Q: What does HSE06 give for the (100) surface of RhCoP (space group P4/nmm) (3.5 Å film) (remark: doubtful)?
A: The work function φ is 4.69 eV.

Q: What does PBEsol give for a (010) film of GaIn2Mg3 (t_film ≈ 14 Å, surface ∥ parent {110}_tet, Al replacing the outermost Ga)?
A: The work function φ is 3.91 eV.

Q: What does mBEEF give for the (10-10) surface of NbPdSi (space group P-62m) (14.8 Å film)?
A: The work function φ is 4.39 eV.

Task: estimate the LDA result for a (001) film of ZrCr2S4 (around 11 Å in thickness, indices relative to the ordered structure's axes, outermost S exchanged for Se).
Answer: work function φ 4.88 eV

Q: What does r2SCAN give for the WNb3C4 (11-20) surface (space group R-3m) (film thickness 7.8 Å)?
A: The work function φ is 3.93 eV.

Task: estimate the N12 result for a (110) film of MgTiCuIn (about 11 Å thick).
Answer: work function φ 3.71 eV

Q: What does HSE06 give for the ZnAg2Ca3 (110) surface (space group P4/mmm) (film thickness 7.7 Å)?
A: The work function φ is 2.95 eV.

Q: What does HSEsol+SOC give for the (001) surface of In2BiTe (space group Cmcm) (6.1 Å film) (remark: doubtful: this k-mesh is coarse for a metal)?
A: The work function φ is 4.65 eV.

Task: estimate the r2SCAN result for the RuCoYGe2 (100) surface (space group I-4m2) (film thickness 4.0 Å) (remark: doubtful).
Answer: work function φ 4.34 eV

Task: estimate the PBEsol result for the Al3ZnPt4 (100) surface (space group I4/mmm) (film thickness 4.0 Å).
Answer: work function φ 4.87 eV

Task: estimate the r2SCAN result for the InCu2Ag2 (10-11) surface (space group R-3m) (film thickness 10.0 Å).
Answer: work function φ 4.01 eV

Q: What does PBEsol give for the (10-10) surface of V4Au2CN (space group P-3m1) (5.0 Å film)?
A: The work function φ is 3.85 eV.

Task: estimate the HSE06 result for the W4V5Nb (101) surface (space group P4/mmm) (film thickness 12.0 Å).
Answer: work function φ 3.90 eV

Q: What does r2SCAN+SOC give for the (11-20) surface of HfNbCN (space group P3m1) (7.8 Å film)?
A: The work function φ is 4.03 eV.

Task: estimate the MGGAC result for a (110) film of Al5Cu4Rh (roughly 9 Å in thickness, a {310} face of the cubic parent, outermost copper substituted with silver).
Answer: work function φ 4.17 eV

Task: estimate the optB88-vdW result for the (001) surface of SrRhAs (space group P213) (13.0 Å film).
Answer: work function φ 3.53 eV

Q: What does PBEsol give for the half-Heusler BiNiZr (110) surface (film thickness 11.0 Å)?
A: The work function φ is 4.11 eV.

Q: What does r2SCAN+SOC give for the PdSr2 (101) surface (space group I4/mcm) (film thickness 7.6 Å) (remark: doubtful: the cell's symmetry or starting geometry may have kept it from a lower structure)?
A: The work function φ is 2.68 eV.

Task: estimate the optPBE-vdW result for the (001) surface of CaMgAuAl (space group C2/m) (22.7 Å film).
Answer: work function φ 3.46 eV

Task: estimate the LDA result for the CuMoTiHf (110) surface (space group P4mm) (film thickness 9.1 Å).
Answer: work function φ 4.58 eV

Q: What does r2SCAN give for the Sn6CuAu5 (10-10) surface (space group P-31m) (film thickness 12.9 Å)?
A: The work function φ is 4.46 eV.

Q: What does r2SCAN+SOC give for the Al3AgTi2 (010) surface (space group Cmmm) (film thickness 6.2 Å)?
A: The work function φ is 4.26 eV.

Q: What does r2SCAN give for the Al5Ni4Nb (101) surface (space group P4/mmm) (film thickness 8.4 Å)?
A: The work function φ is 4.37 eV.

Task: estimate the r2SCAN result for the Fe4ZrHf3 (110) surface (space group P4/mmm) (film thickness 11.0 Å).
Answer: work function φ 4.34 eV